DFT results

compound  case  theory  remark  result
silicon-I  oxygen interstitial next to substitutional tellurium, N↑ − N↓ equivalent to 1 μB at q = +1 and 0 μB at q = 0  HISS  depends on the cell's size  ΔQ (+1/0) 0.41 amu^½ Å; maximum displacement of any atom between the q = +1 and q = 0 geometries 0.04 Å
bare Cu(100)  surface Cu atom (bonded to 8 Cu, and to F of the adsorbate; 0.1 Å above the adsorbate-free surface's top heavy atom; one of 4 alike) beside reacted NF3 (split into FN (on Cu) and 2 × F (on Cu)), coverage 0.99 per nm²  r²SCAN ΔSCF on r²SCAN+rVV10 geometries  its lab check passed, but had no case like this; other products may be lower  Cu 2p3/2 BE (vs. EF, one-point calibration to experiment) 932.16 eV; Cu 2p3/2 chemical shift referenced to the substrate's own Cu 2p3/2 line -0.65 eV; Cu 2p3/2 core-level shift excluding final-state screening, relative to the same line of the substrate -0.75 eV; screening component of the substrate-referenced copper 2p3/2 binding-energy shift 0.10 eV
amorphous In-Ga-Zn-O (In:Ga:Zn = 2:3:1)  In atom (bonded to 6 O; 3.51 Å from the defect) at an O vacancy holding two H (charge 0; as two H on metals; the missing O was bonded to 1 In, 2 Ga and 1 Zn; nearest metals Ga at 2.0 Å, Ga at 2.2 Å, In at 2.3 Å, Zn at 2.8 Å and Ga at 3.4 Å)  HSE06 on r²SCAN geometries  such values missed their lab check, which had only other elements; a learned potential made the glass  C_Q(¹¹⁵In) -282 MHz
decomposition of adsorbed Pt(CH3)2(CO)2 to adsorbed Pt(CH3)(CO)2 and adsorbed CH3 on the Pt(111) surface  -  rev-vdW-DF2  this method missed its lab check  forward activation barrier from the adsorbed reactant 0.73 eV; saddle-point energy with respect to the gaseous reactant -2.01 eV